Formula, Symmetry, Functional, Shear modulus [GPa], Modulus of elasticity in tension [GPa]
orthorhombic Ba2O4Si, -, r²SCAN, 38, 98
protactinium molybdenum oxide (PaMoO5), C2/c, r²SCAN, 85, 222
Ge2Ni11Se4, P-4m2, r2SCAN+rVV10, 43, 110
alpha-Mg2V2O7, P21/c, r²SCAN, 57, 143
barium molybdenum oxide (Ba3Mo2O7), I4/mmm, r²SCAN, 67, 172
Bi8In4Nb3ReO28, P1, r²SCAN, 44, 113
La10Sn4O3, I4/mmm, r²SCAN, 32, 84
intermetallic ZrNb, P4/nmm, r²SCAN, 26, 72
potassium mercury tin selenide (K2HgSnSe4), I-42m, r2SCAN+rVV10, 15, 38
Gd3InO6, Ia-3, r²SCAN, 54, 144
SbSc2Te, R-3m, r2SCAN+rVV10, 42, 104
potassium lutetium zinc telluride (KLuZnTe3), Cmcm, r2SCAN+rVV10, 13, 33
NbMo2B4, Immm, r²SCAN, 215, 526
TiP, P63/mmc, r²SCAN, 98, 241
AlO7SbSr3, I4mm, r²SCAN, 77, 191
Ca2Au2Bi, P4/mbm, r2SCAN+rVV10, 23, 60
zirconium indium carbide (Zr5In2C3), R-3m, r²SCAN, 98, 237
Rh18Zn10SiB8, P4/mbm, r²SCAN, 88, 232
A15 Ta3Au, Pm-3n, r²SCAN, 83, 220
vanadium sulfide (V3S4), P63/m, r²SCAN, 47, 111
Ba2CoCu2O2S2, I4/mmm, r²SCAN, 43, 110
intermetallic Zr2NiCu, P21/m, r²SCAN, 47, 127
hafnium platinum silicide (HfPtSi), Pnma, PBEsol, 111, 282
CaRuO3, Pnma, r²SCAN, 83, 218